Simulation summary

According to rev-vdW-DF2, orthorhombic HfTa₂N [Immm] has a ρ_calc of 14.92 g/cc, an E_hull (compound itself excluded from the hull) of 224 meV atom⁻¹ and a DOS at E_F of 0.74 per eV per atom.
According to HSE06, trigonal InGaTeO₆ [P312] has a formation energy of -1.45 eV/atom.